First-principles data

r2SCAN meta-GGA gives Mn2IrO4 (manganese iridium oxide) (Cmmm, #65) a lattice constant a of 6.099 angstrom, a b lattice parameter of 8.275 angstrom, a cell length c of 3.130 angstrom, a calculated density of 7.698 g cm⁻³ and an average distance from each atom to its closest neighbor of 2.064 angstrom.
r2SCAN meta-GGA gives ordered NiGe1.5Si0.5 (Aem2, #39) a lattice constant a of 5.655 angstrom, a b lattice parameter of 10.76 angstrom, a cell length c of 5.654 angstrom, a calculated density of 7.016 g cm⁻³, an average distance from each atom to its closest neighbor of 2.436 angstrom and a shortest Ge–neighbor distance in the first coordination shell of 2.441 angstrom.
r2SCAN meta-GGA predicts that intermetallic Nb4Au (Fmmm, #69) has a lattice constant a of 3.441 angstrom, a b lattice parameter of 4.404 angstrom, a cell length c of 23.44 angstrom, a calculated density of 10.63 g cm⁻³ and an average distance from each atom to its closest neighbor of 2.794 angstrom.
r2SCAN meta-GGA gives CSi4 (Imm2) a lattice constant a of 3.499 angstrom, a b lattice parameter of 17.63 angstrom, a cell length c of 5.044 angstrom, a calculated density of 2.655 g cm⁻³, an average distance from each atom to its closest neighbor of 2.051 angstrom and a shortest C–neighbor distance in the first coordination shell of 1.911 angstrom.
r2SCAN meta-GGA gives intermetallic Nb2WCo4Ag (Pmmm, #47) (+3% strain applied along the [100] axis) a lattice constant a of 3.840 angstrom, a b lattice parameter of 3.785 angstrom, a cell length c of 7.427 angstrom, a calculated density of 10.97 g cm⁻³, an average distance from each atom to its closest neighbor of 2.581 angstrom and a shortest Co–neighbor distance in the first coordination shell of 2.518 angstrom.
HSE06 hybrid DFT predicts that AlB2N2P (P3m1, #156) (P = 2 GPa) has a lattice constant a of 2.954 angstrom, a cell length c of 14.76 angstrom, a calculated density of 3.205 g cm⁻³, an average distance from each atom to its closest neighbor of 1.699 angstrom, a shortest B–neighbor distance in the first coordination shell of 1.517 angstrom and a longest B–neighbour distance in the first coordination sphere of 1.958 angstrom.
HSE06 hybrid DFT gives KNaPH (P3m1, #156) a lattice constant a of 4.974 angstrom, a cell length c of 4.336 angstrom, a calculated density of 1.681 g cm⁻³, an average distance from each atom to its closest neighbor of 2.181 angstrom, a shortest Na–neighbor distance in the first coordination shell of 2.872 angstrom and a longest Na–neighbour distance in the first coordination sphere of 2.872 angstrom.
r2SCAN meta-GGA predicts that intermetallic PtTi4Al5 (P4/m, #83) (+2.4% strain applied along the [001] axis) has a lattice constant a of 7.135 angstrom, a cell length c of 3.105 angstrom, a calculated density of 5.477 g cm⁻³, an average distance from each atom to its closest neighbor of 2.679 angstrom, a shortest Pt–neighbor distance in the first coordination shell of 2.589 angstrom and a longest Pt–neighbour distance in the first coordination sphere of 2.589 angstrom.
HSE06 hybrid DFT predicts that Ge4STe3 (R3m) (+0.5% biaxial strain in the (0001) plane) has a lattice constant a of 8.238 angstrom, a cell length c of 10.79 angstrom, a calculated density of 5.539 g cm⁻³, an average distance from each atom to its closest neighbor of 2.629 angstrom, a shortest Ge–neighbor distance in the first coordination shell of 2.458 angstrom and a longest Ge–neighbour distance in the first coordination sphere of 3.186 angstrom.
In experiments on YNbO4 (I41/a), a = 5.16, c = 10.91 Å (scheelite) and the density is 5.7 g/cm³ (fergusonite, tetragonal, natural mineral). r2SCAN meta-GGA gives tetragonal yttrium niobate a lattice constant a of 5.199 angstrom, a cell length c of 10.98 angstrom, a calculated density of 5.502 g cm⁻³, an average distance from each atom to its closest neighbor of 1.952 angstrom, a shortest O–neighbor distance in the first coordination shell of 1.874 angstrom and a longest O–neighbour distance in the first coordination sphere of 1.874 angstrom.
r2SCAN meta-GGA predicts that MgTi2C (magnesium titanium carbide) (R3m, #160) has a lattice constant a of 3.094 angstrom, a cell length c of 22.39 angstrom, a calculated density of 3.544 g cm⁻³ and an average distance from each atom to its closest neighbor of 2.354 angstrom.
r2SCAN meta-GGA gives Ba2CdSe2F2 (P-4m2, #115) a lattice constant a of 4.290 angstrom, a cell length c of 9.546 angstrom, a calculated density of 5.511 g cm⁻³ and an average distance from each atom to its closest neighbor of 2.665 angstrom.
DFT (PBEsol) predicts that intermetallic Pt2NiAgCu8 (P2/m, #10) has a lattice constant a of 5.181 angstrom, a b lattice parameter of 3.677 angstrom, a cell length c of 8.116 angstrom, a calculated density of 11.90 g cm⁻³, an average distance from each atom to its closest neighbor of 2.499 angstrom and an interaxial angle β in the conventional cell of 106.0 deg.
DFT (PBEsol) predicts that intermetallic Nb6Fe7 (R-3m, #166) (P = 4 GPa) has a lattice constant a of 4.774 angstrom, a cell length c of 26.16 angstrom, a calculated density of 9.151 g cm⁻³, an average distance from each atom to its closest neighbor of 2.511 angstrom, a shortest Nb–neighbor distance in the first coordination shell of 2.586 angstrom and a longest Nb–neighbour distance in the first coordination sphere of 3.051 angstrom.
r2SCAN+D3(BJ) predicts that ZrPtS4 (zirconium platinum sulfide) (P2/m, #10) (-0.5% strain applied along the [001] axis) has a lattice constant a of 5.786 angstrom, a b lattice parameter of 3.618 angstrom, a cell length c of 5.897 angstrom, a calculated density of 5.580 g cm⁻³, an average distance from each atom to its closest neighbor of 2.446 angstrom and a shortest Pt–neighbor distance in the first coordination shell of 2.418 angstrom.
r2SCAN+rVV10 predicts that Sn2GeS6 (R-3, #148) (P = 4 GPa) has a lattice constant a of 6.127 angstrom, a cell length c of 16.57 angstrom, a calculated density of 4.645 g cm⁻³, an average distance from each atom to its closest neighbor of 2.437 angstrom, a shortest Ge–neighbor distance in the first coordination shell of 2.407 angstrom and a longest Ge–neighbour distance in the first coordination sphere of 2.407 angstrom.